DFT results

Crystal, Symmetry, System, Method, Remark, E_f [eV/atom], lab value
scheelite-type CaMoO4, "I41/a, #88", -, HSE06, doubtful: it includes the strain energy of another functional's geometry, -2.54, formation enthalpy = -372.3 kcal/mol (298 K)
Ge13C3, "R3m, #160", -, r2SCAN, -, 0.44, -
Ca3C, "Cmme, #67", -, HSE06, -, 0.54, -
CoNi2Ga3, "P4/mmm, #123", -, PBEsol, -, -0.39, -
Ti5Ga6, "Cmmm, #65", -, PBEsol, -, -0.46, -
Au6Si, R-3, -, r2SCAN, doubtful: it includes the strain energy of another functional's geometry, 0.11, -
Ti2Ag3, "P4/nmm, #129", -, PBEsol, -, -0.02, -
NiPdAu2In, "P3m1, #156", -, PBEsol, -, -0.05, -
TiNbPt3Al3, "Pmm2, #25", -, HSE06, doubtful: it includes the strain energy of another functional's geometry, -0.77, -
Mg3GeO, Pm-3m, -, MACE-MPA-0 (machine-learned potential), -, -1.12, -
HfNbO4, "C2/m, #12", -, r2SCAN, -, -3.25, -
Ag2CuIn, "P3m1, #156", -, PET-MAD-S 1.6 (machine-learned potential), -, 0.11, -
BaLaSn2O6, "P4/mmm, #123", -, HSE06, doubtful: it includes the strain energy of another functional's geometry, -2.25, -
Pt12Ag3Sn, "P4/mmm, #123", -, r2SCAN, -, -0.08, -
NbSn2S6, C2/m, -, r²SCAN+rVV10, doubtful: it includes the strain energy of another functional's geometry, -0.74, -
NaFeS2, I-42d, -, r2SCAN, -, -0.91, -
Au3Ag4Co2In3, "P3m1, #156", -, r²SCAN+rVV10, doubtful: it includes the strain energy of another functional's geometry, 0.13, -
Ba2SO, "Pmma, #51", -, WC, -, -2.43, -
TiSSe, C2, C2 order, r2SCAN, -, -1.15, -
Sr3Hg2P4, "C2/m, #12", -, r2SCAN, -, -0.84, -
C7H4Br2S, "P21/m, #11", -, SevenNet-0+D3(BJ) (machine-learned potential), doubtful: it relaxed to a cell whose proportions differ from the given one's by over 8%, 0.02, -
MnPtNi2, "P4/mmm, #123", -, WC, doubtful: it includes the strain energy of another functional's geometry, -0.18, -
WAg2Co, "Cmcm, #63", -, r2SCAN, doubtful: it includes the strain energy of another functional's geometry, 0.75, -
SbBSe, R-3m, -, MS-B86bl, doubtful: it includes the strain energy of another functional's geometry, 0.48, -